According to PBEsol+DMFT, MnGaGe in I4/mmm has a maximum long-time d-shell magnetic moment in the paramagnetic phase of 1.797 μB and a largest instantaneous d-shell moment m_inst of 2.508 μB.

According to PBEsol+DMFT, tetragonal Ba1 F1 Mn1 P1(100) in P4/nmm (thickness t = 5.9 Å) has a maximum long-time d-shell magnetic moment in the paramagnetic phase of 4.381 μB and a largest instantaneous d-shell moment m_inst of 4.455 μB.